Relaxed structures from a DFT study of Au on Ga's site at the As core of the Frank partial of vacancy type in GaAs (F-43m)

They can include metastable forms and reference structures, such as a clean host or a free molecule. Learned potentials proposed many of the starting structures, and made any amorphous part.

The host after the guest has left (308 As and 308 Ga atoms), relaxed in r2SCAN:
616
Lattice="21.3215 -21.2769 -1.8854 20.0624 21.2769 1.9412 0 0 16.0337" pbc="T T T"
Ga 10.26 -3.697 -0.062
Ga 7.856 -6.681 0.039
As 14.846 -4.975 0.043
As 7.893 -4.218 0.023
Ga 3.348 -2.992 0.03
As 24.096 -2.114 0.047
Ga 29.526 -1.671 0.049
Ga 26.356 -1.218 0.036
Ga 12.66 -0.834 0.033
As 3.486 -0.513 0.04
As 19.119 -18.335 0.093
Ga 21.51 -17.578 0.092
As 21.623 -15.117 0.071
Ga 23.997 -14.35 0.055
Ga 16.961 -14.104 0.079
As 24.007 -11.883 0.069
As 17.018 -11.64 0.071
Ga 26.336 -11.064 0.067
Ga 19.367 -10.953 0.071
Ga 12.436 -10.423 0.077
As 26.31 -8.593 0.068
As 19.392 -8.502 0.065
As 12.451 -7.97 0.083
Ga 21.717 -7.761 0.068
Ga 28.521 -7.545 0.093
Ga 14.82 -7.408 0.052
As 33.086 -7.376 0.092
Ga 35.293 -6.212 0.09
As 21.714 -5.314 0.058
As 28.494 -5.15 0.073
Ga 24.016 -4.55 0.061
Ga 17.191 -4.34 0.054
Ga 30.548 -3.843 0.081
As 35.288 -3.695 0.078
Ga 37.649 -2.83 0.072
As 17.237 -1.917 0.06
Ga 19.552 -1.175 0.055
As 37.716 -0.337 0.055
As 12.707 1.485 0.741
As 11.272 4.825 1.835
As 7.482 6.121 1.948
Ga 9.673 7.481 1.892
As 13.941 7.694 1.927
Ga 27.537 -14.309 2.035
As 11.321 -4.512 2.049
As 4.49 -3.872 2.034
Ga 6.874 -3.227 2.041
Ga 16.069 -1.077 2.038
As 7.137 -0.734 2.039
Ga 4.803 0.288 2.009
Ga 31.871 1.004 2.038
As 22.971 1.173 2.039
As 16.223 1.322 2.032
Ga 25.281 1.948 2.039
Ga 18.496 2.104 2.028
As 4.984 2.788 1.985
Ga 7.403 3.542 1.984
As 32.156 3.483 2.025
Ga 34.544 4.036 2.028
As 25.282 4.354 2.022
As 18.472 4.532 2
Ga 27.631 4.919 2.021
Ga 13.711 5.274 1.97
Ga 20.774 5.3 2.006
As 34.663 6.519 2.014
As 27.718 7.35 2.007
As 20.823 7.737 1.991
Ga 30.1 7.85 2.009
Ga 23.141 8.467 1.998
Ga 16.219 8.584 1.956
As 9.621 10.052 2.032
As 30.127 10.305 1.999
As 23.178 10.908 1.988
As 16.317 11.038 1.992
Ga 11.705 11.423 1.991
Ga 25.519 11.579 1.991
Ga 18.618 11.861 1.989
As 25.553 14.022 1.978
As 18.64 14.322 1.975
Ga 20.976 15.092 1.976
As 21.041 17.551 1.964
As 22.698 -18.407 2.097
Ga 17.949 -17.485 2.096
As 25.172 -15.151 2.063
As 18.085 -15.009 2.081
Ga 20.453 -14.28 2.076
As 20.505 -11.816 2.075
As 27.533 -11.791 2.077
As 13.559 -11.346 2.071
Ga 22.847 -11.055 2.075
Ga 15.914 -10.726 2.076
Ga 29.722 -10.55 2.107
As 22.86 -8.594 2.073
As 15.934 -8.276 2.07
As 29.766 -8.089 2.094
Ga 25.171 -7.777 2.075
As 8.958 -7.594 2.051
Ga 18.282 -7.63 2.07
Ga 11.308 -6.994 2.056
Ga 31.895 -6.721 2.095
As 25.156 -5.321 2.069
As 18.299 -5.191 2.063
Ga 20.615 -4.461 2.065
Ga 27.4 -4.354 2.081
Ga 13.732 -4.16 2.062
As 31.885 -4.216 2.085
Ga 34.059 -2.899 2.075
As 20.681 -2.022 2.052
As 27.714 -1.927 2.065
As 13.703 -1.767 2.061
Ga 22.99 -1.256 2.056
As 34.069 -0.282 2.052
Ga 38.958 0.464 2.056
As 12.634 1.592 3.24
Ga 14.963 2.169 3.918
Ga 10.96 3.493 3.884
As 15.022 4.567 3.928
As 19.973 20.879 3.947
As 12.455 -7.955 4.038
Ga 3.351 -2.97 4.027
As 17.229 -1.902 4.033
Ga 29.527 -1.68 4.031
Ga 19.545 -1.166 4.039
Ga 12.662 -0.72 4.049
As 3.498 -0.486 3.995
Ga 1.166 0.398 3.993
As 30.531 0.511 4.048
Ga 35.364 0.531 4.047
Ga 21.834 2.017 4.037
As 8.553 2.642 4.002
As 35.625 3.058 4.037
Ga 3.774 3.648 3.977
As 28.726 4.116 4.045
As 21.877 4.45 4.016
Ga 31.117 4.477 4.042
Ga 24.191 5.186 4.036
Ga 17.317 5.364 3.977
As 10.85 6.935 3.95
As 31.215 6.931 4.019
Ga 33.582 7.473 4.022
As 24.257 7.614 4.001
As 17.385 7.796 3.961
Ga 26.601 8.261 3.989
Ga 12.778 8.373 3.962
Ga 19.694 8.58 3.987
As 26.639 10.692 3.989
As 12.911 10.8 3.994
As 19.748 11.028 3.994
Ga 29.015 11.226 4
Ga 15.142 11.82 3.99
Ga 22.072 11.781 3.993
As 22.115 14.236 3.982
As 15.162 14.293 3.979
Ga 24.466 14.937 3.986
Ga 17.478 15.149 3.976
As 17.51 17.615 3.963
Ga 19.877 18.404 3.963
As 19.119 -18.338 4.103
Ga 21.51 -17.583 4.102
As 21.609 -15.12 4.085
Ga 23.972 -14.351 4.073
Ga 16.965 -14.11 4.085
As 23.998 -11.885 4.084
As 17.023 -11.645 4.078
Ga 26.319 -11.053 4.082
Ga 19.374 -10.957 4.083
Ga 12.443 -10.408 4.059
As 26.309 -8.589 4.086
As 19.398 -8.505 4.076
Ga 21.725 -7.767 4.081
Ga 28.528 -7.559 4.105
Ga 14.821 -7.391 4.082
As 33.073 -7.394 4.102
Ga 7.862 -6.666 4.059
Ga 35.281 -6.225 4.092
As 21.719 -5.318 4.072
As 28.498 -5.162 4.088
As 14.842 -4.955 4.086
Ga 24.024 -4.559 4.08
Ga 17.187 -4.326 4.061
As 7.903 -4.197 4.06
Ga 30.55 -3.852 4.093
Ga 10.266 -3.655 4.148
As 35.283 -3.704 4.077
Ga 37.643 -2.834 4.078
As 24.096 -2.121 4.069
Ga 26.356 -1.229 4.078
As 37.713 -0.34 4.059
Ga 8.253 0.129 4.117
As 26.383 1.152 4.059
As 19.53 1.267 4.061
As 10.339 -1.227 4.777
Ga 28.602 1.828 4.806
Ga 9.538 7.62 5.815
As 7.398 6.206 5.933
As 13.992 7.582 5.927
As 4.472 -3.861 6.035
Ga 6.836 -3.176 6.047
Ga 16.178 -1.01 6.04
As 6.925 -0.641 6.048
Ga 4.671 0.341 6.015
Ga 31.93 0.88 6.049
As 22.921 1.166 6.041
As 15.995 1.395 6.038
Ga 25.201 1.916 6.044
Ga 18.338 2.127 6.032
As 4.964 2.825 5.985
As 32.154 3.417 6.034
Ga 7.383 3.646 5.979
Ga 34.531 4.025 6.04
As 25.315 4.343 6.026
As 18.439 4.552 6.001
Ga 13.846 5.137 5.975
Ga 27.652 5.055 6.025
Ga 20.754 5.292 6.011
As 34.664 6.51 6.029
As 27.706 7.45 6.012
As 20.829 7.733 5.987
Ga 30.105 7.87 6.016
Ga 16.242 8.539 5.982
Ga 23.147 8.471 6
As 9.547 10.088 6.01
As 30.137 10.321 6.007
As 23.186 10.911 5.998
As 16.292 11.003 5.987
Ga 11.685 11.399 5.988
Ga 25.532 11.566 6.001
Ga 18.596 11.852 5.992
As 25.564 14.018 5.992
As 18.632 14.314 5.981
Ga 20.972 15.093 5.981
As 21.043 17.556 5.967
As 22.698 -18.41 6.112
Ga 17.948 -17.485 6.105
As 25.146 -15.156 6.089
As 18.086 -15.008 6.094
Ga 20.454 -14.28 6.095
Ga 27.497 -14.32 6.054
As 20.512 -11.817 6.092
As 27.509 -11.804 6.101
As 13.549 -11.325 6.076
Ga 22.857 -11.058 6.098
Ga 15.913 -10.742 6.081
Ga 29.687 -10.567 6.123
As 22.869 -8.597 6.091
As 15.937 -8.297 6.073
As 29.772 -8.109 6.118
Ga 25.185 -7.786 6.103
As 8.98 -7.596 6.057
Ga 18.279 -7.631 6.076
Ga 11.362 -7.105 6.065
Ga 31.896 -6.726 6.105
As 25.166 -5.33 6.091
As 18.29 -5.192 6.066
As 11.407 -4.674 6.058
Ga 20.605 -4.463 6.069
Ga 27.425 -4.397 6.115
As 31.885 -4.219 6.099
Ga 13.731 -3.994 6.064
Ga 34.073 -2.921 6.083
As 20.644 -2.025 6.056
As 27.735 -1.959 6.089
As 13.828 -1.535 6.063
Ga 22.957 -1.262 6.061
As 34.128 -0.316 6.061
Ga 38.964 0.46 6.064
As 12.028 3.515 6.111
As 10.371 -1.2 7.306
Ga 28.601 1.827 7.279
As 10.676 6.939 7.813
Ga 8.329 0.208 7.922
Ga 12.823 8.236 7.926
As 14.841 -4.955 8.042
As 7.914 -4.192 8.027
Ga 10.273 -3.631 7.958
Ga 3.355 -2.966 8.039
As 3.498 -0.48 8.041
Ga 1.164 0.395 8.03
As 30.527 0.507 8.047
As 26.381 1.158 8.037
As 19.529 1.27 8.011
Ga 21.833 2.019 8.038
As 8.591 2.819 7.985
As 35.626 3.053 8.044
Ga 3.774 3.645 7.992
As 28.724 4.123 8.012
Ga 10.707 4.418 7.961
As 15.076 4.538 8.019
As 21.875 4.453 8.018
Ga 31.118 4.477 8.021
Ga 24.188 5.188 8.009
Ga 17.354 5.358 8.032
As 31.214 6.932 8.019
Ga 33.578 7.487 8.025
As 24.255 7.616 8.009
As 17.44 7.79 7.976
Ga 26.6 8.259 8.032
Ga 19.733 8.585 7.991
As 12.881 10.701 7.976
As 26.641 10.691 8.014
As 19.75 11.033 7.994
Ga 29.015 11.227 8.01
Ga 15.116 11.78 7.982
Ga 22.074 11.787 7.998
As 22.115 14.242 7.987
As 15.146 14.266 7.981
Ga 24.464 14.946 7.987
Ga 17.467 15.137 7.981
As 17.507 17.609 7.969
Ga 19.88 18.404 7.969
As 19.996 20.881 7.954
As 19.117 -18.337 8.111
Ga 21.507 -17.581 8.112
As 21.616 -15.12 8.106
Ga 23.985 -14.355 8.11
Ga 16.964 -14.107 8.097
As 24.013 -11.889 8.115
As 17.023 -11.643 8.089
Ga 26.345 -11.076 8.13
Ga 19.371 -10.955 8.091
Ga 12.437 -10.417 8.09
As 26.327 -8.61 8.119
As 19.394 -8.503 8.082
As 12.453 -7.962 8.094
Ga 21.719 -7.763 8.087
Ga 14.818 -7.392 8.06
As 33.078 -7.427 8.1
Ga 7.868 -6.661 8.05
Ga 35.283 -6.239 8.101
As 21.712 -5.315 8.075
As 28.529 -5.216 8.132
Ga 24.013 -4.552 8.083
Ga 17.184 -4.319 8.063
Ga 30.553 -3.858 8.111
As 35.284 -3.715 8.091
Ga 37.643 -2.84 8.086
As 24.087 -2.115 8.066
As 17.22 -1.895 8.065
Ga 29.524 -1.686 8.074
Ga 19.537 -1.163 8.065
Ga 26.346 -1.221 8.056
Ga 12.688 -0.607 8.058
As 37.713 -0.345 8.071
Ga 35.364 0.527 8.071
Ga 28.573 -7.634 8.165
Ga 14.924 2.136 8.157
As 12.57 1.728 8.821
Ga 9.461 7.549 9.788
As 7.372 6.145 9.948
As 14.084 7.683 9.931
As 4.503 -3.858 10.038
Ga 6.889 -3.198 10.027
As 13.697 -1.737 10.036
As 7.166 -0.689 9.993
Ga 4.811 0.294 10.02
As 22.965 1.18 10.046
As 16.231 1.331 10.039
Ga 25.275 1.955 10.048
Ga 18.502 2.105 10.044
As 4.971 2.795 10.007
As 32.157 3.48 10.041
Ga 7.376 3.57 9.982
Ga 34.545 4.034 10.044
As 25.276 4.361 10.033
As 18.488 4.534 10.033
Ga 27.628 4.92 10.034
Ga 13.986 5.281 10.047
Ga 20.787 5.303 10.031
As 34.665 6.517 10.031
As 27.718 7.352 10.022
As 20.839 7.741 10.005
Ga 30.101 7.851 10.024
Ga 23.154 8.474 10.013
Ga 16.331 8.603 9.971
As 9.57 10.008 9.999
As 30.131 10.305 10.014
As 23.19 10.916 10.003
As 16.307 11.044 9.99
Ga 11.707 11.36 9.981
Ga 25.53 11.59 10.005
Ga 18.615 11.872 9.995
As 25.566 14.036 9.991
As 18.641 14.328 9.986
Ga 20.981 15.102 9.989
As 21.047 17.561 9.977
As 22.692 -18.417 10.117
Ga 17.948 -17.487 10.114
As 25.183 -15.181 10.117
As 18.083 -15.011 10.104
Ga 27.567 -14.395 10.113
Ga 20.45 -14.281 10.107
As 20.505 -11.817 10.1
As 13.558 -11.346 10.083
Ga 22.847 -11.055 10.108
Ga 15.912 -10.725 10.086
As 22.857 -8.594 10.095
As 15.931 -8.274 10.075
Ga 25.169 -7.779 10.105
As 8.962 -7.592 10.06
Ga 18.277 -7.625 10.08
Ga 11.311 -6.988 10.066
Ga 31.91 -6.769 10.115
As 25.155 -5.323 10.089
As 18.292 -5.185 10.069
As 11.324 -4.505 10.056
Ga 20.606 -4.455 10.075
Ga 27.402 -4.363 10.095
As 31.897 -4.254 10.101
Ga 13.73 -4.134 10.054
Ga 34.063 -2.913 10.089
As 20.67 -2.016 10.06
As 27.707 -1.934 10.076
Ga 22.977 -1.249 10.067
Ga 16.067 -1.067 10.063
As 34.067 -0.29 10.068
Ga 38.956 0.462 10.07
Ga 31.871 1 10.053
As 27.544 -11.878 10.158
Ga 29.787 -10.793 10.207
As 29.833 -8.267 10.184
As 11.577 4.738 10.358
As 12.747 1.47 11.338
As 10.88 6.803 11.596
Ga 12.892 8.293 11.922
As 12.454 -7.961 12.047
Ga 3.348 -2.988 12.033
As 17.234 -1.909 12.048
Ga 29.526 -1.681 12.04
As 3.488 -0.51 11.99
Ga 1.162 0.389 12.005
Ga 15.035 2.139 11.975
As 8.543 2.527 11.988
Ga 11.009 3.05 12.039
Ga 3.768 3.619 12.009
As 21.887 4.452 12.04
Ga 17.379 5.358 12.042
As 31.213 6.932 12.035
Ga 33.581 7.473 12.036
As 24.259 7.617 12.021
As 17.433 7.792 11.992
Ga 26.602 8.263 12.005
Ga 19.732 8.585 12.01
As 12.876 10.74 12.009
As 26.642 10.695 12.004
As 19.754 11.034 11.999
Ga 29.018 11.228 12.013
Ga 15.126 11.786 11.995
Ga 22.079 11.789 12.004
As 22.122 14.245 11.993
As 15.153 14.268 11.991
Ga 24.475 14.948 11.996
Ga 17.472 15.137 11.989
As 17.505 17.606 11.977
Ga 19.874 18.398 11.976
As 19.969 20.874 11.96
As 19.12 -18.337 12.122
Ga 21.511 -17.586 12.123
As 21.619 -15.123 12.111
Ga 23.989 -14.359 12.113
Ga 16.958 -14.108 12.102
As 24.007 -11.89 12.111
As 17.015 -11.644 12.092
Ga 26.335 -11.069 12.138
Ga 19.364 -10.954 12.098
Ga 12.442 -10.412 12.071
As 26.311 -8.601 12.108
As 19.389 -8.502 12.087
Ga 21.713 -7.76 12.093
Ga 28.534 -7.582 12.113
Ga 14.82 -7.395 12.086
As 33.102 -7.366 12.127
Ga 7.857 -6.677 12.064
Ga 35.309 -6.207 12.11
As 21.709 -5.312 12.082
As 28.508 -5.179 12.087
As 14.843 -4.96 12.077
Ga 24.01 -4.549 12.087
Ga 17.189 -4.332 12.074
As 7.896 -4.211 12.052
Ga 30.552 -3.854 12.093
As 35.293 -3.695 12.094
Ga 37.652 -2.829 12.094
As 24.087 -2.112 12.076
Ga 19.549 -1.169 12.057
Ga 26.346 -1.219 12.081
Ga 12.673 -0.829 12.085
As 37.716 -0.337 12.076
Ga 8.232 0.039 12.118
As 30.53 0.509 12.062
Ga 35.364 0.529 12.061
As 26.379 1.16 12.066
As 19.544 1.263 12.073
Ga 21.845 2.018 12.053
As 35.624 3.056 12.053
As 28.725 4.117 12.058
As 15.091 4.534 12.06
Ga 31.116 4.477 12.055
Ga 24.198 5.189 12.055
Ga 10.264 -3.697 12.163
As 10.335 -1.281 12.799
Ga 28.6 1.828 12.818
Ga 9.978 6.129 13.802
As 4.449 -3.893 14.05
As 6.883 -0.74 14.034
Ga 4.633 0.262 14.031
As 4.935 2.725 14.007
Ga 7.353 3.414 14.003
As 32.153 3.419 14.049
As 25.321 4.343 14.044
Ga 27.656 5.057 14.04
Ga 13.846 5.196 14.042
Ga 20.78 5.292 14.045
As 7.47 5.902 13.955
As 34.659 6.51 14.044
As 27.705 7.451 14.029
As 14.018 7.622 13.959
As 20.833 7.732 14.021
Ga 30.104 7.871 14.032
Ga 23.15 8.47 14.024
Ga 16.282 8.561 13.991
As 30.136 10.321 14.023
As 23.182 10.91 14.012
As 16.302 11.02 13.999
Ga 25.528 11.563 14.015
Ga 18.608 11.856 13.999
As 25.558 14.013 14.005
As 18.636 14.317 13.995
Ga 20.974 15.09 13.994
As 21.04 17.551 13.981
As 22.706 -18.411 14.129
Ga 17.947 -17.484 14.122
As 25.226 -15.166 14.092
As 18.08 -15.006 14.109
Ga 27.634 -14.371 14.09
Ga 20.447 -14.28 14.108
As 20.502 -11.815 14.102
As 27.579 -11.83 14.112
As 13.546 -11.325 14.093
Ga 22.842 -11.051 14.105
Ga 15.909 -10.739 14.096
As 22.856 -8.59 14.098
As 15.932 -8.295 14.086
As 29.769 -8.088 14.125
Ga 25.167 -7.771 14.103
As 8.971 -7.603 14.072
Ga 18.275 -7.634 14.091
Ga 11.359 -7.136 14.08
Ga 31.899 -6.71 14.127
As 25.157 -5.316 14.09
As 18.29 -5.197 14.081
As 11.409 -4.714 14.071
Ga 20.604 -4.464 14.086
Ga 27.409 -4.366 14.089
As 31.883 -4.206 14.105
Ga 13.744 -4.064 14.079
Ga 6.815 -3.246 14.051
Ga 34.076 -2.915 14.1
As 20.65 -2.028 14.074
As 27.735 -1.936 14.075
As 13.852 -1.621 14.078
Ga 22.962 -1.262 14.077
Ga 16.196 -1.053 14.072
As 34.129 -0.312 14.077
Ga 38.968 0.462 14.081
Ga 31.929 0.883 14.063
As 22.926 1.166 14.059
As 16.05 1.355 14.068
Ga 25.205 1.917 14.059
Ga 18.385 2.112 14.059
Ga 34.529 4.026 14.055
As 11.527 4.226 14.097
As 18.472 4.538 14.054
Ga 11.771 11.453 14.055
Ga 29.745 -10.538 14.217
As 9.77 9.966 14.229
As 10.326 -1.282 15.323
Ga 28.6 1.834 15.291
As 10.506 7.845 15.469
Ga 12.882 8.459 15.911
Ga 8.211 0.028 15.961
Ga 1.165 0.394 16.049
As 19.546 1.257 16.044
As 8.52 2.505 16.024
Ga 3.789 3.629 16.011
As 28.725 4.127 16.029
As 21.892 4.446 16.047
Ga 31.118 4.479 16.038
Ga 24.201 5.184 16.032
Ga 17.32 5.356 16.042
As 31.213 6.934 16.036
Ga 33.576 7.488 16.042
As 24.255 7.612 16.032
As 17.402 7.789 16.012
Ga 19.707 8.577 16.017
As 26.635 10.687 16.031
As 12.991 10.865 16.038
As 19.739 11.025 16.011
Ga 29.008 11.222 16.026
Ga 22.064 11.774 16.014
Ga 15.212 11.861 16.018
As 22.101 14.226 16.004
As 15.183 14.322 16.004
Ga 24.449 14.922 16.003
Ga 17.497 15.165 16.002
As 17.521 17.628 15.988
Ga 19.89 18.409 15.987
As 20 20.883 15.972
As 30.527 0.519 16.062
Ga 35.365 0.531 16.088
As 26.384 1.161 16.055
Ga 21.847 2.013 16.063
Ga 15.011 2.154 16.147
As 35.624 3.056 16.06
As 15.014 4.549 16.064
Ga 26.599 8.257 16.051
Ga 10.955 3.133 16.192
